First-principles data

| Formula | System | Theory | Remark | Result |
|---|---|---|---|---|
| sp²-bonded amorphous BN | reaction B-N + HF → B-F + H-N of one molecule with one B-N bond, product of attack at the B of one BN3 unit, on a typical 1.44 Å bond whose leaving N was shared by 3 B at 104° and 120° to it | r2SCAN+rVV10 | the glass is a bond-switching model; the molecule falls apart with no barrier | interatomic distance from the attacked B center to the leaving-group N 2.92 Å; B(attacked)–F(molecule) distance 1.34 Å; separation of the migrating hydrogen from the molecule-derived fluorine 2.26 Å; leaving N–transferred H separation 1.02 Å |
| diamond cubic silicon | hydrogen interstitial (H_i), ground-state structure at each charge state q | DD-r2SCAN | - | (1-/1+) defect level above the top of the valence band 0.76 eV; rate of change with pressure of ET − EV for the (+1/-1) level -27 meV/GPa; pressure coefficient of the depth of the (+1/-1) charge transition level below the conduction band edge 10 meV/GPa |
| the gas-phase dissociation SrCp2⁺ → SrCp⁺ + Cp | - | ωB97M-V//ωB97X-D3(BJ) | not checked against measurements | ΔE of dissociation at 0 K 1.19 eV |
| low-density non-crystalline InGaZnO4 (mass density 5.24 g/cm³) | Zn atom (bonded to 4 O at 1.93 to 2.01 Å), quenched, defect-free, sample ID 5 | r²SCAN | such values missed their lab check; a learned potential made the glass; the sign means little, as η is near 1 | ⁶⁷Zn NQCC (C_Q) 10.5 MHz; quadrupolar asymmetry parameter ηQ 0.90 |
| gas-phase reaction WF3(OH)3 → WF2(OH)3 + F | - | a collision-limit estimate on ωB97M(2)//PBE0-D3(BJ) | not checked against measurements | log10 of an upper bound on the high-pressure rate constant in s⁻¹ at 200 °C -32.2; log10 of an upper bound on the high-pressure rate constant in s⁻¹ at 300 °C -23.5; log10 of an upper bound on the high-pressure rate constant in s⁻¹ at 400 °C -17.4 |
| Cu(111) (clean surface) | diethyl disulfide adsorbed, simulation cell cross-section 0.88 nm² | RPBE//r2SCAN+rVV10 | not checked against measurements; crowded by its periodic images | molecular adsorption energy (negative if bound) 0.29 eV |
| In-Ga-Zn oxide (amorphous, 10:1:1 metal atomic ratio) | O atom (bonded to 3 In and 1 Zn; 2.88 Å from the defect) at an O vacancy holding one H (charge -1; as H on metal; the missing O was bonded to 3 In; nearest metals Ga at 1.6 Å, In at 2.1 Å, In at 2.1 Å, In at 2.2 Å and In at 3.9 Å) | LAK on r2SCAN geometries | such values missed their lab check; a learned potential made the glass; it may ionize in a larger cell; metals trap two of the electrons, and in HSE06 such forms are almost never as stable as charge +1 | ¹⁷O quadrupole coupling C_Q (eQV_zz/h) 2.57 MHz |
| interstitial C near the interface of SiO2 on the polar faces of 4H-SiC | 4.5 Å into the amorphous SiO2 from interface 2, the C face, (000-1), of 4H-SiC against SiO2, bonded to 1 O + 1 Si at charge +2, bonded to 1 O + 2 Si at charge -2, Fermi level at the VBM of 4H-SiC, against graphite | HISS | one site in one model; not converged with the cell's size; not checked against measurements | formation energy (q = -1) 7.82 eV |